First-principles data

Task: estimate the harmonic transition-state theory on optB88-vdW//rev-vdW-DF2 result for the reaction RuO(C6H6)* → RuO* + C6H6* on Ru(0001) (remark: the same calculation in rev-vdW-DF2 missed its lab check on barriers).
Answer: log10 of the forward rate constant in s⁻¹ (200 °C) 10.1, log10 of the forward rate constant in s⁻¹ (300 °C) 10.6, log10 of the forward rate constant in s⁻¹ (400 °C) 10.9 and log10 of the backward rate constant in s⁻¹ (300 °C, per site at unit coverages) 5.8

Task: estimate the harmonic transition-state theory on r2SCAN+rVV10//rev-vdW-DF2 result for the decomposition of surface-bound SiF2 to surface-bound SiF and fluorine adatom on Mo(321) (remark: the same calculation in rev-vdW-DF2 missed its lab check on barriers).
Answer: log10 of the forward rate constant in s⁻¹ (200 °C) 10.8, log10 of the forward rate constant in s⁻¹ (300 °C) 11.2, log10 of the forward rate constant in s⁻¹ (400 °C) 11.5, log10 of the backward rate constant in s⁻¹ (300 °C, per site at unit coverages) 2.7 and log10 of the reaction probability per collision from the gas (300 °C) 0.0